Calculated properties

We ran r2SCAN ΔSCF on r2SCAN+rVV10 geometries on a Hf atom (in C2H7HfNO; bonded to O and N, and to 3 O of the surface) of the adsorbed product of the step (O)2Hf(NMe2)2* + H2O → (O)2Hf(NMe2)(OH)* + HNMe2 (earlier: Hf(NMe2)4 binds at O-H and loses NMe2 as HNMe2, then the grafted group loses NMe2 as HNMe2 to another O-H) on hydroxylated monoclinic HfO2(-111), with 2.3 terminal OH and 2.3 bridging OH per nm² (coverage 0.76 per nm²) (remark: its lab check passed, but had no case like this; the product may have lower forms; less sure for a transition metal in a compound) and found that its core-level Hf 4f7/2 binding-energy shift (relative to the substrate's own line) is -0.38 eV, its initial-state part of the Hf 4f7/2 shift (relative to the substrate's own line) is -0.68 eV and its final-state (screening) part of the Hf 4f7/2 shift (relative to the substrate's own line) is 0.30 eV.
We ran PBEsol ΔSCF on r2SCAN+rVV10 geometries on a Hf atom (in C6H16HfN2; bonded to 2 N, and to 3 O of the surface) of reacted Hf(NEtMe)4 (split into C6H16HfN2 (on O and Si) and 2 × C3H8N (on Si)) on surface of dried amorphous SiO$_2$, with exposed Si atoms under strain and 1.4 free OH per square nanometre (coverage 0.69 × 10¹⁴ cm⁻²) (remark: not checked against measurements; one small patch, and a learned potential made the glass; the surface is metastable, as it has a lower form; other products may be lower; less sure for a transition metal in a compound) and found that its core-level Hf 4f7/2 binding-energy shift (relative to Hf bonded to 4 N in gaseous Hf(NEtMe)4) is 1.18 eV.